First-principles data

| formula | system | method | remark | oxygen-17 quadrupolar coupling C_Q [MHz] |
|---|---|---|---|---|
| amorphous InGaZnO4 (cooled at 270 K/ps) | O atom (bonded to 2 In and 1 Ga; 1.64 Å from the defect) at interstitial H (charge -1; as a hydroxyl; nearest metals Ga at 2.5 Å, Ga at 2.6 Å, Zn at 2.6 Å, In at 2.7 Å and Ga at 2.8 Å) | HSE06 on r2SCAN geometries | such values missed their lab check; a learned potential made the glass; it may ionize in a larger cell; metals trap two of the electrons, and in HSE06 such forms are almost never as stable as charge +1; includes a lasting rearrangement of the glass | -3.60 |